{"formula": "Pb3SeTe2", "sg": "Immm, orthorhombic", "xc": "rSCAN", "calculated minimum direct band gap [eV]": 0.825}